First-principles data

Task: estimate the r2SCAN+rVV10 result for Si(110), with one H on each top Si atom, after replacing 7.2 H per nm² by Cl (1.25 nm² cell) (remark: from a provisional projection).
Answer: mean ICOHP of the intact back bonds to Si before the modification (surface Si bonded to 1 Cl of the added atoms) -5.56 eV and mean ICOHP of the intact back bonds to Si after the modification (surface Si bonded to 1 Cl of the added atoms) -5.57 eV

Q: What does r2SCAN+rVV10 give for (101̄0)-oriented β-phase Si₃N₄, starting from a bare surface, with 13.6 adsorbed Cl per square nanometer (1.32 nm² cell) (remark: a rebuilt layer, which a real surface needn't reach; from a provisional projection)?
A: The mean ICOHP of the intact back bonds to Si before the modification (lifted surface N bonded to 1 Cl of the added atoms) is -10.25 eV and the mean ICOHP of the intact back bonds to Si after the modification (lifted surface N bonded to 1 Cl of the added atoms) is -7.60 eV.